Simulation summary

LiAc2CuO2Se2 (space group P-4m2, no. 115) | DFT-r2SCAN | modulus of rigidity: 40 GPa | elastic modulus (E): 100 GPa
InClF2 (100) (space group C2221, no. 20) | G0W0@r2SCAN, with the vacuum from r2SCAN | quasiparticle ionisation energy (IE) from G_0W_0: 11.53 eV | EA (G0W0): 5.90 eV